Computed values

[PBE] TbMg8 [P-3m1, no. 164], no spin: volume = 24.1 A^3/atom